formula & space group & method & result \\
\hline
cesium copper palladium fluoride (CsCuPdF5) & Imma & r2SCAN meta-GGA & electron density-of-states effective mass 10 m0; conduction band effective density of states N_c at room temperature 8e+20 per cm³; energy distance to the next-lowest conduction band with the same spin orientation 0.95 eV; effective hole mass 1.3 m0; valence-band density-of-states effective mass 2.4 m0; hole effective density of states (Nv) at room temperature 9.1e+19 per cm³ \\
C16H14BrNO4 & P21 & r2SCAN+rVV10 & electron density-of-states effective mass 12 m0; conduction band effective density of states N_c at room temperature 1.1e+21 per cm³; gap to the next-higher conduction band 0.00 eV; effective hole mass 9.3 m0; valence-band density-of-states effective mass 13 m0; hole effective density of states (Nv) at room temperature 1.1e+21 per cm³ \\
silver niobium oxide (AgNbO3) & Cmcm & r2SCAN meta-GGA & electron density-of-states effective mass 0.84 m0; conduction band effective density of states N_c at room temperature 1.9e+19 per cm³; gap to the next-higher conduction band 0.01 eV; effective hole mass 1.8 m0; valence-band density-of-states effective mass 1.7 m0; hole effective density of states (Nv) at room temperature 5.5e+19 per cm³ \\
Ag4Br3Cl & Pmmn & r2SCAN+rVV10 & electron density-of-states effective mass 0.26 m0; conduction band effective density of states N_c at room temperature 3.2e+18 per cm³; gap to the next-higher conduction band 1.29 eV; effective hole mass 1.0 m0; valence-band density-of-states effective mass 3.0 m0; hole effective density of states (Nv) at room temperature 1.3e+20 per cm³ \\
Tl4TeBr2 & I-42d & r2SCAN+rVV10 & electron density-of-states effective mass 0.70 m0; conduction band effective density of states N_c at room temperature 1.5e+19 per cm³; gap to the next-higher conduction band 0.60 eV; effective hole mass 1.3 m0; valence-band density-of-states effective mass 3.2 m0; hole effective density of states (Nv) at room temperature 1.4e+20 per cm³ \\
C5H6BiCl4N & Cc & r2SCAN+rVV10 & electron density-of-states effective mass 12 m0; conduction band effective density of states N_c at room temperature 9.9e+20 per cm³; gap to the next-higher conduction band 0.00 eV; effective hole mass 1.5 m0; valence-band density-of-states effective mass 2.2 m0; hole effective density of states (Nv) at room temperature 8e+19 per cm³ \\
BiGa2OF7 & Imm2 & r2SCAN meta-GGA & electron density-of-states effective mass 1.9 m0; conduction band effective density of states N_c at room temperature 6.8e+19 per cm³; gap to the next-higher conduction band 0.65 eV; effective hole mass 2.1 m0; valence-band density-of-states effective mass 11 m0; hole effective density of states (Nv) at room temperature 9.1e+20 per cm³ \\
F & Cmce & r2SCAN+rVV10 & electron density-of-states effective mass 3.6 m0; conduction band effective density of states N_c at room temperature 1.7e+20 per cm³; gap to the next-higher conduction band 0.91 eV; effective hole mass 14 m0; valence-band density-of-states effective mass 22 m0; hole effective density of states (Nv) at room temperature 2.5e+21 per cm³ \\